Ba3Sc2Bi4 (space group C2/m) | GW (G0W0@PBE) | calculated band gap 1.09 eV
La2AlLuO6 (space group Pm), +2% uniaxial strain along [001], other dimensions held | GGA-PBEsol | energy relative to the unstrained cell 0.881 meV/atom | uniaxial stress, positive in tension 1.232 GPa
Ta2ReS6 (space group Cm) | HSE06+D3(BJ) | calculated band gap 0.00 eV
low cristobalite (silica), sheared by +1.5% between the [001] and [110] axes | CHGNet 0.3.0 (machine-learned potential) | energy relative to the unstrained cell 0.652 meV/atom | shear stress 0.891 GPa